r2SCAN meta-GGA run on Σ5 (310)[001] symmetric tilt coincidence-site-lattice boundary in CsCl-type RhAl with S occupying the Al site, solute on the Al site 1.3 Å away from the interface plane, boundary area of 0.84 nm² per solute atom (remark: not checked against measurements) finished: segregation energy from a substitutional site in bulk RhAl (negative if bound) = -2.04 eV